compound	space group	theory	remark	formation energy referenced to the P-3m1 phases of SnS2 and NbS2 [meV/atom]
NbSnS4	P2/m	optPBE-vdW	doubtful: the cell and its end members may not have kept one structure	54.01